DFT results

## CdLiNaSiS2Se2 [P1, No. 1]
r²SCAN results
lowest optical phonon at the zone centre (negative if imaginary): 57.54 cm⁻¹
mean electronic relative permittivity: 4.572
long-wavelength refractive index (mean over directions): 2.138

## ZrTiZn [P4/mmm]
SevenNet-l3i5 (machine-learned potential) results
lowest optical phonon at the zone centre (negative if imaginary): 77.66 cm⁻¹

## InAl3P3Sb [Pmm2], -3% biaxial strain in the (001) plane
r²SCAN results
lowest optical phonon at the zone centre (negative if imaginary): 64.13 cm⁻¹

## ordered AlSCl0.5Br0.5 [Cm, No. 8], (010) in-plane biaxial strain of +2.4%, no out-of-plane cell relaxation
r2SCAN+D3(BJ) results
lowest optical phonon at the zone centre (negative if imaginary): 51.93 cm⁻¹

## ordered MgHf0.5Zr1.5In3 [I4mm, No. 107], P = 3 GPa
PET-OMAD-S (machine-learned potential) results
lowest optical phonon at the zone centre (negative if imaginary): 53.43 cm⁻¹

## AlGaInN3 [P3m1, No. 156]
PET-OMAD-S (machine-learned potential) results
lowest optical phonon at the zone centre (negative if imaginary): 88.59 cm⁻¹

## Cd4SnSe5 [I-4, No. 82], biaxial ε∥ = +1%, (001) plane
GGA-PBEsol results
lowest optical phonon at the zone centre (negative if imaginary): 37.19 cm⁻¹
mean electronic relative permittivity: 8.329
long-wavelength refractive index (mean over directions): 2.886

## Mg5S3Se2 [I-4m2]
PET-OMat-S (machine-learned potential) results
lowest optical phonon at the zone centre (negative if imaginary): 58.59 cm⁻¹

## TaRuFe4 [F-43m]
MACE-MPA-0 (machine-learned potential) results
lowest optical phonon at the zone centre (negative if imaginary): 97.71 cm⁻¹

## ordered In0.8Ga0.2As [Imm2, No. 44]
GGA-PBEsol results
lowest optical phonon at the zone centre (negative if imaginary): 44.47 cm⁻¹
mean lattice thermal conductivity at 300 K: 13.42 W/(m K)
mean lattice thermal conductivity at 300 K with a single isotope of each element: 13.45 W/(m K)

## zinc orthotitanate [Fd-3m, No. 227]
r²SCAN results
lowest optical phonon at the zone centre (negative if imaginary): 107.6 cm⁻¹
mean lattice thermal conductivity at 300 K: 9.609 W/(m K)
mean lattice thermal conductivity at 300 K with a single isotope of each element: 9.723 W/(m K)

## Bi3AsS3Te3 [Pm]
rVV10 results
lowest optical phonon at the zone centre (negative if imaginary): -130.2 cm⁻¹